HSE06 predicts that the (100) surface of BiS2 [P21] (ending in S over S and BiS, from the bulk band edges) has an electron affinity (EA) of 4.47 eV.
HSE06 predicts that interstitial H in BaPt₂P₃ [P2₁/c] has a transition level ε(+1/0) measured from the VBM of 0.46 eV and a transition level ε(+1/0) measured down from the CBM of 0.01 eV.
r²SCAN+rVV10 gives the (100) surface of Ba2ScInS5 [Cmc21] (ending in Ba2ScInS5 over Ba2ScInS5) a γ_surf of 0.86 J m-2.
r²SCAN+rVV10 predicts that a random alloy of WₓZr₁₋ₓS₂ (x = 0.75) [R3m] has a mixing enthalpy ΔH_mix of 70.3 meV/atom, an Ω (regular solution model) of 1.125 eV per shared site, a calculated density of 6.55 g/cm3 and a volume expansion relative to Vegard's rule of -1.1 %.
r²SCAN with HSE06 band edges gives F on O's site in K4Nb8SiO18(PO4)4 [P-4m2] (site 2g at 0 0.5 0.75) (remark: By its imaginary polar vibration the perfect crystal would distort at 0 K, and these numbers are for the undistorted form) a transition level ε(+1/0) measured from the VBM of 3.48 eV and a transition level ε(+1/0) measured down from the CBM of 0.00 eV.
r²SCAN+rVV10 predicts that the (101̄) facet of La₄B₄Br₅ [C2/m] (terminated by Br over LaBr₂) has a work function of 3.20 eV.
r²SCAN with HSE06 band edges gives interstitial H in ordered inverse spinel magnesium orthotitanate an emission FWHM at 300 K for hole capture in charge state 0 of 0.71 eV.
r²SCAN with HSE06 band edges gives S on O's site in Ag6Mo10O33 [P-1] (site 2i at 0.04 0.62 0.63, in equilibrium with the phases into which the crystal would decompose) (remark: further charges may be stable) a formation energy with the Fermi level at midgap of 4.15 eV.
r²SCAN+rVV10 with HSE06 band edges gives Se-site N in InAsSe₃ [Cmc2₁] (4a site (0, 0.42, 0.32), most favorable growth conditions for the defect) a formation energy with the Fermi level at midgap of 2.63 eV.
r²SCAN with HSE06 band edges predicts that Ga on Si's site in beta-Si3N4 [P63/m] (remark: further charges may be stable) has a photoluminescence linewidth at 300 K for recombination of a conduction-band electron with the defect in charge state 0 of 0.60 eV.
r²SCAN+rVV10 gives the (101̄) facet of TeSeO [P2₁/m] (terminated by Te over O, from the bulk band edges) an E_vac − E_VBM of 5.45 eV.
r²SCAN with HSE06 band edges gives interstitial H in Ba₃AlF₉ [Pnma] a transition level ε(+1/-1) measured from the VBM of 5.83 eV and a transition level ε(+1/-1) measured down from the CBM of 3.12 eV.
r2SCAN gives the (010) facet of ScVO₂(SeO₃)₂ [P2₁/c] (terminated by O over Sc, from the bulk band edges) an electron affinity (EA) of 4.19 eV.
HSE06 gives the Sr-Si pair (Sr_{Zr}–Si_{Zr}) in baddeleyite (zirconia) (remark: the host may rearrange around Si_Zr–Sr_Zr(0); the host may rearrange around Sr_Zr(+2)) a complex binding energy for Fermi level at the host's own trapped hole's level (isolated defects minus complex) of 0.56 eV.
r²SCAN+rVV10 with HSE06 band edges predicts that In on Sn's site in Ba13Sn8Si6As22 [I-42m] (remark: further charges may be stable) has a number of unpaired electrons per defect of charge 0 of 1 and a number of unpaired electrons per defect of charge -1 of 0.00.
r2SCAN predicts that the (10-10) surface of V4GeC2As [P-6m2] (ending in As (out of V2As) over 2 V (out of V2Ge) and 2 C) has a work function of 4.63 eV.
r2SCAN gives the (001) surface of Mn4Al11 [P-1] (ending in Mn over 2 Al) a work function of 4.33 eV.
HSE06 predicts that the (101̄0) facet of Ba₆Y₂Ti₄O₁₇ [P6₃/mmc] (terminated by 2 O (out of Ba₄Ti₄O₆) over 2 O, Ba₄Ti₄O₄ (out of Ba₄Ti₄O₆) and 8 O, from the bulk band edges) has an electron affinity (EA) of 2.19 eV.
PBE0 predicts that the S-B pair (S_{N}–B_{Al}) in wurtzite aluminum nitride [P6₃mc] has a metastable transition level ε(+1/0) measured from the VBM of 5.54 eV and a metastable transition level ε(0/-1) measured from the VBM of 5.47 eV.
DD-RSH-CAM gives S-site H in 2H-tungsten disulfide [P6₃/mmc] a transition level ε(+1/0) measured from the VBM of 0.31 eV, a transition level ε(+1/0) measured down from the CBM of 1.31 eV, a transition level ε(0/-1) measured from the VBM of 1.10 eV and a transition level ε(0/-1) measured down from the CBM of 0.52 eV.
HSE06 predicts that a random alloy of InTaₓNb₁₋ₓO₄ (x = 0.1) [P2/c] has a calculated band-gap energy (incl. SOC) of 4.84 eV, a calculated minimum direct energy gap of 4.98 eV and a calculated bowing constant of the band gap of 0.27 eV.
r2SCAN gives a dilute Mn solute in L12 NiPt3 [Pm-3m] (remark: it replaces Ni; with a chemical potential of -0.31 eV for the replaced atom) an enthalpy of solution from the pure element of -2.02 eV.
r2SCAN predicts that the (201̄) facet of Ag₂Al₂SeS₃ [C2] (terminated by S over Al, from the bulk band edges) has an electron affinity (EA) of 4.06 eV.
r²SCAN+U predicts that double perovskite La₂CoPtO₆ has a calculated minimum direct energy gap of 2.27 eV and a calculated band-gap energy (incl. SOC) of 2.21 eV.